| Formula | Symmetry | Case | experiment | Functional | Result |
|---|---|---|---|---|---|
| L12 ScAl3 | Pm-3m, cubic | (111) in-plane biaxial strain of +0.8% | - | DFT (PBEsol) | ρλ figure of merit for basal-plane transport 13.25 10⁻¹⁶ Ω m²; ρλ product along [001] 13.20 10⁻¹⁶ Ω m²; E(ε) − E(0) 1.349 meV/atom; ⟨σ∥⟩ (tension positive) 1.604 GPa |
| TiAgNiAl | P4mm, tetragonal | in the unit cell of TiRuNiAl | - | DFT (PBEsol) | ρλ figure of merit for basal-plane transport 11.52 10⁻¹⁶ Ω m²; ρλ product along [001] 11.22 10⁻¹⁶ Ω m² |
| Mo2AsP | P-6m2 | on the lattice of Ta2AsP | - | DFT (PBEsol) | ρλ figure of merit for basal-plane transport 13.51 10⁻¹⁶ Ω m²; ρλ product along [001] 9.304 10⁻¹⁶ Ω m² |
| NbC | P63/mmc, hexagonal | - | NbC (NaCl type, Fm-3m): Debye temperature 637 K (298 K, diffraction, X-ray Debye-Waller factors); NbC (cubic, Fm-3m): Poisson's ratio 0.22 (293 K) | DFT (PBEsol) | ρλ figure of merit for basal-plane transport 15.92 10⁻¹⁶ Ω m²; ρλ product along [001] 5.041 10⁻¹⁶ Ω m²; Poisson's ratio (Voigt–Reuss–Hill average) 0.301; polycrystalline longitudinal sound velocity 8.011 km/s; transverse elastic wave velocity in the polycrystal 4.273 km/s; θD^el 639.3 K |
| delta-TiN | - | [001] axis strained uniaxially by +1.2% | - | DFT (PBE) | ρλ figure of merit for basal-plane transport 6.023 10⁻¹⁶ Ω m²; ρλ product along [001] 6.115 10⁻¹⁶ Ω m²; E(ε) − E(0) 2.252 meV/atom; uniaxial normal stress (compression negative) 6.249 GPa |
| rock-salt ZrN | - | (001) in-plane biaxial strain of +3.6% | - | DFT (PBEsol) | ρλ figure of merit for basal-plane transport 7.187 10⁻¹⁶ Ω m²; ρλ product along [001] 6.451 10⁻¹⁶ Ω m²; E(ε) − E(0) 53.20 meV/atom; ⟨σ∥⟩ (tension positive) 18.42 GPa |
| AuAg2In | P-3m1 | - | - | DFT (PBE) | ρλ figure of merit for basal-plane transport 8.824 10⁻¹⁶ Ω m²; ρλ product along [001] 12.26 10⁻¹⁶ Ω m² |
| 1T-PdTe2 | - | - | - | DFT (PBE) | ρλ figure of merit for basal-plane transport 13.03 10⁻¹⁶ Ω m²; ρλ product along [001] 15.16 10⁻¹⁶ Ω m² |
| W2Nb | P-3m1, trigonal | in the unit cell of W2Mo | - | DFT (PBEsol) | ρλ figure of merit for basal-plane transport 7.444 10⁻¹⁶ Ω m²; ρλ product along [001] 7.575 10⁻¹⁶ Ω m² |
| MoRu2Al | P4/mmm, tetragonal | in the unit cell of TiRu2Al | - | DFT (PBEsol) | ρλ figure of merit for basal-plane transport 11.23 10⁻¹⁶ Ω m²; ρλ product along [001] 8.571 10⁻¹⁶ Ω m² |
| B2 RuAl | Pm-3m, cubic | -3% biaxial strain parallel to (001), zero out-of-plane strain | - | DFT (PBE) | ρλ figure of merit for basal-plane transport 5.359 10⁻¹⁶ Ω m²; ρλ product along [001] 5.557 10⁻¹⁶ Ω m²; E(ε) − E(0) 39.12 meV/atom; ⟨σ∥⟩ (tension positive) -16.49 GPa |
| Al2NP | R-3m, rhombohedral | - | - | RPBE | ρλ figure of merit for basal-plane transport 12.02 10⁻¹⁶ Ω m²; ρλ product along [001] 21.83 10⁻¹⁶ Ω m² |
| Sn2Cu | P-3m1, trigonal | - | - | DFT (PBEsol) | ρλ figure of merit for basal-plane transport 7.053 10⁻¹⁶ Ω m²; ρλ product along [001] 10.25 10⁻¹⁶ Ω m² |
| beta-brass (CuZn) | Pm-3m, cubic | +2% biaxial strain parallel to (111), zero out-of-plane strain | - | DFT (PBEsol) | ρλ figure of merit for basal-plane transport 7.162 10⁻¹⁶ Ω m²; ρλ product along [001] 7.113 10⁻¹⁶ Ω m²; ⟨σ∥⟩ (tension positive) 5.863 GPa |
| B2 MgAg | - | (001) in-plane biaxial strain of +4.5% | - | PBE+D3(BJ) | ρλ figure of merit for basal-plane transport 9.137 10⁻¹⁶ Ω m²; ρλ product along [001] 9.095 10⁻¹⁶ Ω m²; E(ε) − E(0) 18.80 meV/atom |
| 3R-CaSi2 | R-3m | - | - | DFT (PBEsol) | ρλ figure of merit for basal-plane transport 39.14 10⁻¹⁶ Ω m²; ρλ product along [001] 35.65 10⁻¹⁶ Ω m² |
| RuNi | R-3m, rhombohedral | - | - | r2SCAN meta-GGA | ρλ figure of merit for basal-plane transport 4.635 10⁻¹⁶ Ω m²; ρλ product along [001] 5.045 10⁻¹⁶ Ω m² |
| TaMo2 | I4/mmm, tetragonal | - | - | r2SCAN meta-GGA | ρλ figure of merit for basal-plane transport 8.752 10⁻¹⁶ Ω m²; ρλ product along [001] 10.67 10⁻¹⁶ Ω m² |
| hexagonal close-packed Ag | - | (0001) in-plane biaxial strain of +0.5% | - | DFT (PBE) | ρλ figure of merit for basal-plane transport 8.498 10⁻¹⁶ Ω m²; ρλ product along [001] 8.958 10⁻¹⁶ Ω m²; ⟨σ∥⟩ (tension positive) 0.813 GPa |
| bct In | - | +1.5% biaxial strain parallel to (001), zero out-of-plane strain | - | DFT-LDA | ρλ figure of merit for basal-plane transport 7.183 10⁻¹⁶ Ω m²; ρλ product along [001] 7.667 10⁻¹⁶ Ω m² |
| gamma-TiCu | P4/nmm | +1% biaxial strain in the (001) plane | - | DFT (PBEsol) | ρλ figure of merit for basal-plane transport 9.572 10⁻¹⁶ Ω m²; ρλ product along [001] 14.22 10⁻¹⁶ Ω m²; E(ε) − E(0) 1.451 meV/atom; ⟨σ∥⟩ (tension positive) 1.805 GPa |
| TiCd | P4/nmm, tetragonal | - | - | DFT (PBEsol) | ρλ figure of merit for basal-plane transport 12.80 10⁻¹⁶ Ω m²; ρλ product along [001] 19.89 10⁻¹⁶ Ω m² |
| Ti2NbCN2 | I4/mmm | - | - | DFT (PBEsol) | ρλ figure of merit for basal-plane transport 6.545 10⁻¹⁶ Ω m²; ρλ product along [001] 17.28 10⁻¹⁶ Ω m²; Poisson's ratio (Voigt–Reuss–Hill average) 0.224; polycrystalline longitudinal sound velocity 9.523 km/s; transverse elastic wave velocity in the polycrystal 5.679 km/s; θD^el 870.6 K |
| AgLi | I41/amd, tetragonal | in the unit cell of AgAl | - | DFT (PBEsol) | ρλ figure of merit for basal-plane transport 12.30 10⁻¹⁶ Ω m²; ρλ product along [001] 8.456 10⁻¹⁶ Ω m² |
| NbAl2 | P6/mmm, hexagonal | - | - | r2SCAN meta-GGA | ρλ figure of merit for basal-plane transport 12.17 10⁻¹⁶ Ω m²; ρλ product along [001] 10.06 10⁻¹⁶ Ω m² |
| B2 LuAu | - | +3% biaxial strain parallel to (001), zero out-of-plane strain | - | r2SCAN meta-GGA | ρλ figure of merit for basal-plane transport 11.13 10⁻¹⁶ Ω m²; ρλ product along [001] 11.97 10⁻¹⁶ Ω m²; ⟨σ∥⟩ (tension positive) 6.143 GPa |
| breithauptite (NiSb) | P63/mmc, hexagonal | [0001] axis strained uniaxially by +3% | - | DFT (PBEsol) | ρλ figure of merit for basal-plane transport 9.310 10⁻¹⁶ Ω m²; ρλ product along [001] 10.07 10⁻¹⁶ Ω m²; E(ε) − E(0) 6.339 meV/atom; uniaxial normal stress (compression negative) 4.173 GPa |
| NiZn3 | P4/mmm, tetragonal | - | - | DFT (PBEsol) | ρλ figure of merit for basal-plane transport 8.377 10⁻¹⁶ Ω m²; ρλ product along [001] 8.054 10⁻¹⁶ Ω m² |
| gamma-TiAl | P4/mmm | at 15 GPa | - | r2SCAN meta-GGA | ρλ figure of merit for basal-plane transport 7.716 10⁻¹⁶ Ω m²; ρλ product along [001] 9.887 10⁻¹⁶ Ω m² |
| W | Im-3m, cubic | (111) in-plane biaxial strain of -1% | - | DFT (PBE) | ρλ figure of merit for basal-plane transport 7.706 10⁻¹⁶ Ω m²; ρλ product along [001] 7.771 10⁻¹⁶ Ω m² |
| B2 YZn | - | [001] axis strained uniaxially by +3% | - | r2SCAN meta-GGA | ρλ figure of merit for basal-plane transport 12.81 10⁻¹⁶ Ω m²; ρλ product along [001] 10.71 10⁻¹⁶ Ω m²; E(ε) − E(0) 3.624 meV/atom; uniaxial normal stress (compression negative) 1.742 GPa |
| face-centered cubic Ir | - | [001] axis strained uniaxially by +3.6% | - | AM05 | ρλ figure of merit for basal-plane transport 3.852 10⁻¹⁶ Ω m²; ρλ product along [001] 3.488 10⁻¹⁶ Ω m² |